Calculations on one Xe atom in densified vitreous SiO2 (lowest-energy interstitial site of one cell, centre 2.41 Å from the nearest pristine host atom, shortest contact with the host Xe···O 2.92 Å, static configuration) with r2SCAN+rVV10 (remark: the glass is a bond-switching model) yield a highest harmonic frequency of the guest (host atoms fixed) of 130 cm⁻¹, a 2nd highest guest harmonic frequency in the frozen-host approximation of 80 cm⁻¹ and a 3rd highest harmonic frequency from the guest-only partial Hessian of 70 cm⁻¹.